InAl7N8 (Cm), point defect Mo(i), alloy with ordered site occupancies; r2SCAN with HSE06 band edges (remark: a lower state may be missing; a further charge may be stable); most positive stable charge state 4 e; minimum stable charge q_min 0.00 e
tetragonal (P42/nmc) ZrO2 with Sr on 3.12% of the cation sites and compensating vacancies on 1.56% of the O sites, clamped to the polar phase's (111) plane at +2% biaxial strain, in its own lowest orientation, one quasi-random Zr31SrO63 cell; r2SCAN+rVV10 (remark: this method missed its lab check; the tetragonal cell is distorted, and is tetragonal only on average); εr^S (static, mean) 31.2; clamped static out-of-plane κ for a fourfold axis about 55° to the film normal 28.1; minimum principal value of the static relative permittivity tensor at fixed strain 22.2; ε2^S (static, ε1^S ≤ ε2^S ≤ ε3^S, principal values) 32.8; highest principal static k value at fixed strain 38.5
aqueous Hf-O scission with H3PO4 as the etching species (Hf(OH)3-OHf(OH)3 cluster for HfO2), 3 additional explicit H₂O, etchant at 1 mol L⁻¹, path starting with binding of the new group at the metal center; ωB97M-V/SMD//B3LYP-D4 (remark: this method missed its lab check; the change with temperature is unreliable; a lower path may exist; the metal has fewer neighbors than in many solids, so may react far more easily than its film; the metal may hold too few waters; ωB97M-V's barriers on metals are below measured ones; forms with a further bridge, which can be much lower, were left out); Gibbs free energy barrier at 80 °C (largest rise from the reactants or any preceding minimum, including off-path minima) 54.2 kJ mol⁻¹; log10 of the Eyring rate constant per bond (s⁻¹) at 80 °C and 1 M etchant 4.9; Gibbs free energy barrier at 160 °C (largest rise from the reactants or any preceding minimum, including off-path minima) 54.1 kJ mol⁻¹; log10 of the Eyring rate constant per bond (s⁻¹) at 160 °C and 1 M etchant 6.4
SiO2 with an amorphous structure, one HCl molecule, in the ring of 9 Si and 9 O forming one cell's limiting constriction, whose centre lies 2.51 Å from the nearest atom of the undistorted network, shortest contact 1.70 Å for H···O; transition-state theory on r2SCAN+rVV10 (remark: not checked against measurements; a learned potential made the glass; may hold only below about 10^5 Pa; uncertain by an order of magnitude or more; a real film may be far more permeable); decadic logarithm of the gas permeability coefficient in mol·m⁻¹·s⁻¹·Pa⁻¹ for that cell at infinite dilution and 25 °C -17.8
adsorbed molybdenum cluster of 2 atoms on graphene, most stable 3D or vertical isomer; r2SCAN+rVV10; shortest Mo-Mo distance in the cluster 2.03 angstrom; d_min(C_surf) 2.56 angstrom; total Bader charge of the cluster 0.26 e; Hirshfeld-partitioned net spin moment on the supported cluster 0.4 Bohr magnetons; adhesion energy from a single-point free-cluster reference at the supported geometry (positive if bound) 0.55 eV
an interstitial N2 molecule in amorphous In-Zn oxide (In:Zn = 2:1), at a site beside a void where it rests at charge 0 as an N2 molecule, with N bonded to In at 2.61 Å, and N bonded to no metal, Fermi level at the conduction band minimum, against N2 gas; DD-PBE0 (remark: a learned potential made the glass; not checked against measurements; without dispersion; one site in one model); formation energy at charge 0 1.64 eV
gas-phase dissociative ionization e⁻ + Mo(iPr)F5 → MoF5⁺ + iPr + 2 e⁻; ωB97M-V//ωB97X-D3(BJ) (remark: not checked against measurements); thermochemical threshold Eth(0 K) 11.21 eV
Pbcn-phase HfO2, epitaxial constraint: polar phase (101), biaxial strain +2%, orientation chosen by lowest energy for this phase; r2SCAN+rVV10 (remark: not checked against measurements); total energy difference with respect to the Pca2_1 ferroelectric film 50.6 meV per formula unit
amorphous Si3N4 surface with 4.3 NH2 nm⁻² and 4.3 NH nm⁻², MoOF4 adsorbed, 1.16 nm² of surface per supercell; optB88-vdW//r2SCAN+rVV10 (remark: not checked against measurements; an electron probably moves on adsorption; one patch of a glass that a learned potential made; the slab has a lower form); molecular ΔE_ads (negative for binding) -1.53 eV
amorphous MoO3 with 4.1 OH/nm² (model of the native oxide on Mo), (ethylcyclopentadienyl)(pyrrolyl)ruthenium adsorbed, surface cell area 1.46 nm², p = 10 Pa; transition-state theory on optB88-vdW//r2SCAN+rVV10 (remark: not checked against measurements; one patch of a glass that a learned potential made); log10 of the equilibrium fractional coverage by the intact molecule at 250 °C, ignoring reactions -0.4
glassy InGaZnO4, O atom (bonded to 2 In and 1 Zn; 3.20 Å from the defect) at interstitial H (charge +1; as a hydroxyl; nearest metals In at 2.5 Å, In at 2.7 Å, In at 2.7 Å, Ga at 2.7 Å and Ga at 2.8 Å); DFT-r2SCAN (remark: such values missed their lab check; a learned potential made the glass); C_Q(¹⁷O) 6.14 MHz; EFG asymmetry parameter η 0.17
a-InGaZnO (In:Ga:Zn = 2:1:2), O atom (bonded to 1 In and 2 Ga at 1.86 to 2.15 Å), pristine, quenched model 1; HSE06 on r2SCAN geometries (remark: such values missed their lab check; a learned potential made the glass); C_Q(¹⁷O) 4.05 MHz
O diffusing outward at the Si-terminated (112) surface of WSi2 (tetragonal), 8 O* per cell, areal density 9.7 nm⁻², weakest-binding O emerging from its minimum-energy site ≤ 2.15 Å deep to its minimum-energy surface site, other O* staying adsorbed; r2SCAN+rVV10 on rescaled rev-vdW-DF2 geometries (remark: not checked against measurements; the layer reconstructs the surface, and other reconstructions may be lower; metastable, as a structure with another adatom moved lies lower); overall electronic energy barrier (w/o ZPVE) 0.22 eV
gas-phase reaction Y(iPr)Cl2 → YCl2 + iPr; a collision-limit estimate on ωB97M(2)//PBE0-D3(BJ) (remark: not checked against measurements); log10(k∞,max/s⁻¹) at 200 °C -8.4; log10(k∞,max/s⁻¹) at 300 °C -3.5; log10(k∞,max/s⁻¹) at 400 °C -0.1
elementary step RuO4* → RuO3* + O* on Si-covered Ru(0001) with 11.8 preadsorbed Si atoms per nm², slab area 1.02 × 10⁻¹⁴ cm² per cell; r2SCAN+rVV10//rev-vdW-DF2 (remark: the same calculation in rev-vdW-DF2 missed its lab check on clean surfaces' barriers; it may split as it lands; the layer has a lower arrangement that the search missed; the barrier may be too high, as the path starts above the reactants' lowest state; the saddle has no imaginary mode on a rigid slab; the surface itself rearranges; the layer rearranges into a lower form than its reference); activation energy (Ea) relative to the adsorbed reactant state 0.27 eV
ScCuSi (Pnma), geometry optimized at the r²SCAN level, axis convention b < a < c; HSE06 + Boltzmann transport with a constant mean free path (remark: not checked against measurements); orbital MR (B ⊥ I, Bλ = 100 T nm, three-axis average) 3.2 %; orbital MR (B ⊥ I, Bλ = 1000 T nm, three-axis average) 72 %; orbital LMR at B × MFP = 100 T nm (mean of three axes) 0.83 %; orbital LMR at B × MFP = 1000 T nm (mean of three axes) 11 %